orthorhombic BaAg2SnS4 (I222, #23), Sn-119 Moessbauer spectrometry; DFT-r2SCAN; isomeric shift of Sn referred to CaSnO3 or SnO2: 1.35 mm/s; quadrupole splitting (QS) at the Sn site: -0.02 mm/s; zz component of the Sn electric-field-gradient tensor in its principal axis system: 0.20 ×10²¹ V/m²; Sn quadrupolar asymmetry parameter ηQ: 0.03
Sr2Rh3Sn (R-3m), 119Sn Mössbauer spectrum; DFT-r2SCAN; isomeric shift of Sn referred to CaSnO3 or SnO2: 1.60 mm/s; quadrupole splitting (QS) at the Sn site: 1.00 mm/s; zz component of the Sn electric-field-gradient tensor in its principal axis system: -12.1 ×10²¹ V/m²; Sn quadrupolar asymmetry parameter ηQ: 0.00
monoclinic Bi2SnF8 (C2/m, #12), Sn-119 Moessbauer spectrometry; DFT-r2SCAN; isomeric shift of Sn referred to CaSnO3 or SnO2: 4.70 mm/s; quadrupole splitting (QS) at the Sn site: -0.63 mm/s; zz component of the Sn electric-field-gradient tensor in its principal axis system: 7.45 ×10²¹ V/m²; Sn quadrupolar asymmetry parameter ηQ: 0.35
hexagonal Nb4SnB2P (P-6m2, #187), Sn-119 Moessbauer spectrometry; DFT-r2SCAN; isomeric shift of Sn referred to CaSnO3 or SnO2: 1.95 mm/s; quadrupole splitting (QS) at the Sn site: 2.30 mm/s; zz component of the Sn electric-field-gradient tensor in its principal axis system: -27.8 ×10²¹ V/m²; Sn quadrupolar asymmetry parameter ηQ: 0.00